Al₃AsInPSb₂ [Pmm2] / GGA-PBE / effective mass of electrons: 0.09 mₑ
InN₅Sc₂Y₂ [I4/mmm] / GGA-PBE / effective mass of electrons: 0.26 mₑ
O₄Sc₂Zn [R3m] / GGA-PBEsol / effective mass of electrons: 0.44 mₑ
O₂PtZn [P4/nmm], sheet, 3 layers / DFT-LDA (remark: doubtful: the result may have an error that comes from the set-up or the analysis) / effective mass of electrons: 0.16 mₑ
Al₃GaIn₂N₆ [Cm] / GGA-PBE / effective mass of electrons: 0.19 mₑ
Mn₂Nb₂O₇ [C2/m] / r2SCAN+rVV10 (remark: not the ground state) / effective mass of electrons: 1.60 mₑ
Li4GeS4 [Cmcm] / GGA-PBE / effective mass of electrons: 0.69 mₑ
GeSi₁₀Sn [Cm] / GGA-PBE / effective mass of electrons: 0.27 mₑ
ordered In₀.₅Ga₀.₅S [P6₃mc] / optB88-vdW / effective mass of electrons: 0.16 mₑ
KRb2Bi [F-43m] / GGA-PBE (remark: doubtful: the gap is so narrow that the bands may be inverted) / effective mass of electrons: 0.04 mₑ
HfMgO₅Ti [Amm2] / GGA-PBEsol (remark: doubtful) / effective mass of electrons: 2.97 mₑ
O₄S₂Si₂Sn [P1] / GGA-PBEsol / effective mass of electrons: 0.51 mₑ
PdPtSe2S2 [P-1] / r²SCAN / effective mass of electrons: 0.61 mₑ
Hf₂S₈SnTi [Cm] / r²SCAN / effective mass of electrons: 0.56 mₑ
CdMgO₆Zn₄ [Cm] / PBEsol+U / effective mass of electrons: 0.18 mₑ
PbGe3STe2Se [Pm] / GGA-PBE / effective mass of electrons: 0.27 mₑ